r2SCAN run on Os2B3 (#44) finished: E_f = 0.3 eV per atom
r2SCAN+rVV10 run on ordered ScTe0.5Se0.5 (#160) finished: net magnetization = 0.0 μB per atom
B3LYP run on Zn8Be8Ge15WN32 (#81) finished: average volume per atom = 11 Å³ per atom
HSE06 run on La7Ti8Sb8O45(TeO3) (#1) finished: theoretical density = 5.51 g/cm^3
r2SCAN+rVV10 run on AgAu2TaSe4 (P-42m) finished: theoretical density = 7.46 g/cm^3, decomposition energy ΔE_d (compound minus competing phases) = 90 meV atom⁻¹, crystal binding energy relative to isolated atoms = 4.08 eV per atom
HSE06 run on Lu3V8SiO24 (#1) finished: E_f = -2.8 eV per atom
r2SCAN run on Bi2Sb3As3O12 (#7) finished: shear elastic modulus = 15 GPa, elastic modulus (E) = 36 GPa
r2SCAN run on Ni2Pt2H (#166) finished: E_f = 0.0 eV per atom